At the r2SCAN level, an O vacancy with added SH near the interface of amorphous HfO2 on amorphous In2O3 (0.6 Å into the amorphous In2O3 from interface 1) (remark: one site in one model; one charge is only metastable; the glass itself may hold the carrier; the passivant doesn't stay bonded at the defect; includes a wider rearrangement of the stack; the same calculation in HSE06 missed its lab check) shows an E(+3/+2) − E$_V$, with E$_V$ of amorphous In$_2$O$_3$ of 2.00 eV.